First-principles data

Compound & Symmetry & Theory & G [GPa] & Modulus of elasticity in tension [GPa] \\
\hline
NiPtZn3Si & F-43m, no. 216 & r2SCAN & 49 & 133 \\
Rb4Nb9O16 & C2/m, no. 12 & r2SCAN & 64 & 164 \\